| compound | space group | system | measured | theory | result |
|---|---|---|---|---|---|
| Cs2AuI | P4/mmm | - | - | GGA-PBEsol | Debye temperature from elastic wave velocities 112.7 K |
| La2Ag2SbP | #187 | - | - | HSE | theoretical band gap E_g 0.0 eV |
| W5Ag | #65 | (001) in-plane biaxial strain of +2% | - | MACE-MPA-0 (machine-learned potential) | energy difference ΔE with respect to the unstrained lattice 15.19 meV/atom; average in-plane stress (tensile positive) 7.089 GPa |
| Ga4As3Sb | #160 | - | GaAs0.75Sb0.25 (alloy, F-43m): band gap = 1.08 eV (film, 300 K, photoemission) | B3LYP | theoretical direct band gap 0.581 eV |
| SrZnSO5 | C2/c | - | - | PET-OMat-S (machine-learned potential) | lowest optical-branch frequency at the BZ center (negative for an imaginary mode) -320.4 1/cm |
| Ir4Bi4TeSe3 | R3 | - | - | PET-OMAD-S (machine-learned potential) | isotropic shear modulus μ (Hill approximation) 69.84 GPa; isotropic Young's modulus in the Voigt–Reuss–Hill (VRH) scheme 176.6 GPa; elastic tensor component C11 218.0 GPa; elastic tensor component C12 81.81 GPa; elastic tensor component C13 81.00 GPa; elastic tensor component C33 201.4 GPa |
| B2NP | P-4m2 | at 2 GPa | - | GFN1-xTB (tight binding) | volume 9 A^3/atom |
| Mg2Cd2HgSe5 | #44 | - | - | r²SCAN | lattice parameter a 4.305 Å; cell length b 21.49 Å; length of lattice vector c 6.032 Å; crystal density 5.171 g/cm^3; mean nearest-neighbour (NN) spacing 2.600 Å |
| Zr2AuZn | #123 | - | - | HSE | enthalpy of formation -0.3 eV per atom |
| Y2Ni2Te | #187 | (0001) in-plane biaxial strain of -1% | - | PBEsol+DMFT | largest long-lived d-shell local moment in the paramagnetic state 0.110 μB; largest instantaneous d-electron local moment 1.012 μB; ratio of the quasiparticle effective mass to the band mass 1.235 |
| CuPtB2 | #119 | under 4.5 GPa | - | r²SCAN-L | volume 12 A^3/atom |
| CsCl-type CaTe | - | - | - | PBE0 | theoretical direct band gap 1.062 eV |